monoclinic In2GeHfO7 in No. 8 (+3% biaxial strain in the (001) plane) was studied in DFT-PBE, where its theoretical band gap equals 2.40 eV. Within DFT-PBE, hexagonal CoAg in No. 194 is found to have a density of states within about 0.2 eV of the Fermi level of 1.015 states/eV per atom, a mean Fermi velocity of 3.372 10⁵ m/s, a spin polarisation near the Fermi level of -71.16 % and a largest spin moment on one atom of 1.812 μB.